First-principles data

Within HSE06 hybrid DFT, a pair made of interstitial N and interstitial O in 4H-silicon carbide (remark: N_i–O_i can rearrange into a lower defect; the host may rearrange around N_i–O_i(+1)) is found to have a magnetic moment (q = +1) of 0 μB. A pair made of Sc substituting for Ga and Sc substituting for Ga in hexagonal gallium(III) nitride was studied in HSE06 hybrid DFT, where its magnetic moment (q = 0) equals 0 μB.